Computed values

DFT-r2SCAN predicts that Mg and Hf co-doped wurtzite AlN (8.33% and 8.33% of cation sites, respectively) ((0001) film at 0% biaxial strain, one quasi-random Al40Mg4Hf4N48 cell) (remark: not checked against measurements) has a longitudinal sound speed along c at open circuit of 9.17 km/s.

DFT (LDA) gives wurtzite AlN with 25% Dy on the cation sublattice (stress-free, one quasi-random Al36Dy12N48 cell) a longitudinal sound speed along c at open circuit of 7.44 km/s.

r²SCAN+rVV10 predicts that wurtzite AlN with 33.3% Sc on the cation sublattice (stress-free, one quasi-random Al32Sc16N48 cell) has a longitudinal sound speed along c at open circuit of 8.83 km/s.

DFT-r2SCAN predicts that w-AlN:(Ti,C) with Ti substituting 4.17% of cations and C substituting 4.17% of anions (stress-free, one quasi-random Al46Ti2C2N46 cell) has a longitudinal sound speed along c at open circuit of 10.85 km/s.

DFT-HSE06 gives wurtzite GaN with Sc on 50% of the cation sites, with the dopants filling whole columns along c (stress-free, Ga24Sc24N48 cell) (remark: not checked against measurements) a longitudinal sound speed along c at open circuit of 6.95 km/s.

r²SCAN+rVV10 predicts that wz-AlN with La on 25% of all cation sites, ordered into alternate cation layers along c (stress-free, Al36La12N48 cell) has a longitudinal sound speed along c at open circuit of 7.89 km/s.

DFT (LDA) predicts that B and Lu co-doped wurtzite AlN (4.17% and 4.17% of cation sites, respectively) (stress-free, one quasi-random Al44B2Lu2N48 cell) has a longitudinal sound speed along c at open circuit of 10.13 km/s.

DFT-r2SCAN gives wurtzite GaN with charge-compensating vacancies on 4.17% of cation sites and 4.17% of N sites (stress-free, Ga46N46 cell) (remark: not checked against measurements) a longitudinal sound speed along c at open circuit of 7.54 km/s.

DFT-HSE06 gives w-Al₀.₇₅Sc₀.₂₅N:(Hf,C) with Hf substituting 8.33% of cations and C substituting 8.33% of anions (stress-free, one quasi-random Al32Sc12Hf4C4N44 cell) a longitudinal sound speed along c at open circuit of 8.14 km/s.

DFT-r2SCAN predicts that wurtzite GaN with 16.7% Sc on the cation sublattice ((0001) film at -3% biaxial strain, one quasi-random Ga40Sc8N48 cell) (remark: not checked against measurements) has a longitudinal sound speed along c at open circuit of 8.10 km/s.

DFT-HSE06 gives wurtzite AlN with Sc on 8.33% of the cation sites (stress-free, one quasi-random Al44Sc4N48 cell) a longitudinal sound speed along c at open circuit of 10.47 km/s.

DFT-HSE06 gives Mg and Ti co-doped wurtzite AlN (8.33% and 8.33% of cation sites, respectively) (stress-free, one quasi-random Al40Mg4Ti4N48 cell) a longitudinal sound speed along c at open circuit of 10.21 km/s.

r²SCAN+rVV10 gives wurtzite AlN with 8.33% Gd on the cation sublattice ((0001) film at -1% biaxial strain, one quasi-random Al44Gd4N48 cell) (remark: not checked against measurements) a longitudinal sound speed along c at open circuit of 9.76 km/s.

DFT-PBEsol gives Be and Ti co-doped wurtzite AlN (25% and 25% of cation sites, respectively) (stress-free, one quasi-random Al24Be12Ti12N48 cell) (remark: linear only in small strains) a longitudinal sound speed along c at open circuit of 8.31 km/s.

DFT-r2SCAN gives wurtzite GaN with Mg on 18.8% of the cation sites and compensating vacancies on 6.25% of the N sites (stress-free, one quasi-random Ga39Mg9N45 cell) (remark: not checked against measurements) a longitudinal sound speed along c at open circuit of 7.63 km/s.

DFT-r2SCAN gives wurtzite GaN with 33.3% In on the cation sublattice ((0001) film at +2% biaxial strain, one quasi-random Ga32In16N48 cell) (remark: not checked against measurements) a longitudinal sound speed along c at open circuit of 6.90 km/s.

DFT-PBEsol gives wurtzite GaN with 16.7% La on the cation sublattice ((0001) film at -1% biaxial strain, one quasi-random Ga40La8N48 cell) (remark: not checked against measurements) a longitudinal sound speed along c at open circuit of 6.71 km/s.

r²SCAN+rVV10 predicts that wurtzite AlN doped with 50% Sc on the cation sites, with the dopants aligned in continuous columns along the c axis (stress-free, Al24Sc24N48 cell) has a longitudinal sound speed along c at open circuit of 8.04 km/s.

DFT-PBEsol predicts that wurtzite Al0.75Sc0.25N with Ga on 8.33% of the cation sites ((0001) film at +1% biaxial strain, one quasi-random Al32Sc12Ga4N48 cell) (remark: not checked against measurements) has a longitudinal sound speed along c at open circuit of 8.57 km/s.

DFT-r2SCAN predicts that In and Y co-doped wurtzite AlN (4.17% and 4.17% of cation sites, respectively) (stress-free, one quasi-random Al44In2Y2N48 cell) has a longitudinal sound speed along c at open circuit of 10.21 km/s.

DFT-HSE06 gives wurtzite AlN with Ca on 4.17% of the cation sites and V on 2.08% of the cation sites (stress-free, one quasi-random Al45Ca2VN48 cell) a longitudinal sound speed along c at open circuit of 10.60 km/s.

DFT (LDA) predicts that wurtzite Al₀.₆₇Sc₀.₃₃N with 12.5% Gd on the cation sublattice (stress-free, one quasi-random Al26Sc16Gd6N48 cell) has a longitudinal sound speed along c at open circuit of 7.38 km/s.

r²SCAN+rVV10 predicts that Mg and Zr co-doped wurtzite GaN (16.7% and 16.7% of cation sites, respectively) ((0001) film at -2% biaxial strain, one quasi-random Ga32Mg8Zr8N48 cell) (remark: not checked against measurements) has a longitudinal sound speed along c at open circuit of 7.40 km/s.

DFT-HSE06 gives In and Gd co-doped wurtzite AlN (4.17% and 4.17% of cation sites, respectively) (stress-free, one quasi-random Al44In2Gd2N48 cell) a longitudinal sound speed along c at open circuit of 9.92 km/s.